Compound; System; Theory; Remark; Core-level In 3d binding-energy shift (relative to its element's mean in the defect-free film) [eV]
amorphous phase of InGaZnO4 (3 K/ps quench); "In atom (with a share of the trapped electrons; neighbours O at 2.19, 2.24, 2.29 and 2.33 Å; H at 1.96 Å; nearest metal In at 2.93 Å; 1.81 Å from the defect) at an O vacancy holding one H (charge -1; as H on metal; the missing O was bonded to 2 In and 1 Zn; nearest metals In at 1.8 Å, In at 1.8 Å, Zn at 2.0 Å, Ga at 3.0 Å and Ga at 3.4 Å)"; HSE06 ΔSCF on r2SCAN geometries; "not checked against measurements; a learned potential made the glass; metals trap two of the electrons, and in HSE06 such forms are almost never as stable as charge +1; without the cell's charged background, about 0.2 eV higher per unit of positive charge"; -0.01